{"formula": "Pd3PtSe4S4", "sg": "P-1", "xc": "PBEsol", "mixing energy relative to PdSeS and PtSeS in the P21/c structure [meV per atom]": 2.070}